Computed values

calcium oxide (CaO3) (Aea2) was studied in r²SCAN, where its bulk modulus equals 81 GPa.
TlCa5Co2(SeO3)8 (C2) was studied in r²SCAN+U, where its shear modulus equals 16 GPa and its Young's modulus equals 43 GPa.
The (001) surface of PtTe (P4/nmm) was studied in r²SCAN+rVV10, where its work function equals 4.3 eV.
Within HSE, Gd2Ge2O7 (Fd-3m) is found to have a computed least direct gap of 5.01 eV and a computed band gap with spin-orbit coupling of 4.69 eV.